First-principles data

Q: What does r2SCAN-D4//rev-vdW-DF2 give for solid Mg(thd)2(en) (molecular crystal, P-1, Z = 4 (primitive cell), ordered model of the disordered structure) (remark: the same calculation in rev-vdW-DF2 missed its lab check on differences between like compounds)?
A: The ΔE_sub (static, no vibrations) is 143.1 kJ/mol, the sublimation enthalpy at 298 K from the static energy with a −2RT correction is 138.1 kJ/mol and the D4 vdW part of the vibrationless sublimation energy is 92.0 kJ/mol.

Task: estimate the RPBE on r2SCAN geometries result for amorphous Ti38B25N37 with one added Cu atom (inserted into the largest voids, then relaxed, average over sites) (remark: not checked against measurements; a learned potential made the glass; the glass settled further at some sites).
Answer: solution energy relative to bulk Cu 1.07 eV

Q: What does BEEF-vdW on rescaled rev-vdW-DF2 geometries give for Al in place of one Ru atom 2.1 Å below the Ru(0001) surface (remark: the same calculation in rev-vdW-DF2 missed its lab check on pure metals)?
A: The substitutional formation energy E_form (Al supplied by solid aluminum, Ru removed to solid ruthenium) is -0.92 eV and the energy of the impurity at this site relative to the same kind of site 4.2 Å deep (negative means more stable here) is -0.25 eV.

Q: What does CCSD(T)//ωB97X-D3(BJ) give for the gas-phase addition MoOCl4 + BCl3 → Mo(BCl2O)Cl5 (remark: not checked against measurements)?
A: The ΔH of reaction at 298 K is 47.9 kJ/mol.

Task: estimate the rev-vdW-DF2 result for MoOI2 adsorbed on Mo(110) already carrying 8.0 O adatoms per square nanometre (1.12 nm² surface supercell) (remark: this method missed its lab check on clean surfaces; the layer rearranges into a higher form than its reference, and a lower one may exist; an adsorbed state may be short-lived).
Answer: adsorption energy difference from the bare surface (positive if weaker) 1.64 eV

Q: What does r2SCAN give for the 18 O atoms (those within 4 Å of the defect) at an O vacancy holding two H (charge 0; as two H on metals; the missing O was bonded to 2 In and 1 Zn; nearest metals In at 2.0 Å, In at 2.1 Å, Zn at 2.2 Å, Ga at 2.9 Å and Zn at 3.3 Å) in amorphous InGaZnO4 quenched at 3 K/ps (remark: not checked against measurements; a learned potential made the glass)?
A: The mean O 1s binding energy shift in the initial-state approximation, relative to the same atoms without the defect is -0.02 eV.

Task: estimate the HSE06 ΔSCF on r2SCAN geometries result for a Ga atom (neighbours O at 1.82, 1.85, 1.86 and 1.86 Å; nearest metal Zn at 2.93 Å) in gallium zinc oxide (amorphous, 2 Ga per 1 Zn) (quenched sample no. 1, free of defects) (remark: not checked against measurements; a learned potential made the glass).
Answer: Ga 2p core-level shift (CLS) from the mean Ga binding energy in the pristine film -0.50 eV

Task: estimate the r2SCAN result for an In atom (bonded to 6 O at 2.06 to 2.53 Å) in a-InGaZnO (In:Ga:Zn = 2:1:1) (quenched sample no. 6, free of defects) (remark: such values missed their lab check, which had only other elements; a learned potential made the glass).
Answer: quadrupole coupling constant C_Q of ¹¹⁵In -274 MHz and η (EFG) 0.51